At the r²SCAN level, intermetallic La2AgIn (space group P4/mmm) shows a net magnetization of 0.12 μB per atom.
At the r²SCAN level, NaBC (space group P6_3/mmc) shows an optical permittivity ε_opt of 7.79.
According to r²SCAN, TlBa2SbO6 (space group R-3) has an electronic part of the relative permittivity at the r²SCAN level of 5.31.
According to r2SCAN+rVV10, InGeTe2 (space group R-3m) has a formation energy per atom of -0.19 eV atom⁻¹.
According to r2SCANh, sodium zinc aluminum nitride (NaZnAlN2) (space group P2/m) has a calculated energy gap of 2.58 eV.
At the r2SCAN+rVV10 level, Cs2PtPo2 (space group Cmc2_1) shows a formation energy per atom of -0.78 eV atom⁻¹.
According to r2SCAN+U+rVV10, lanthanum nickel rhenium oxide (La2NiReO6) (space group R-3) (remark: the magnetic order is undecided) has a largest atom-resolved magnetic moment of 1.66 μB, a magnetisation μ_0M of 0.09 T and a ferromagnetic stabilization energy relative to the lowest competing magnetic order of -23 meV per magnetic atom.
At the HSEsol level, Te2Cl (space group Pnma) shows a calculated energy gap of 0.97 eV.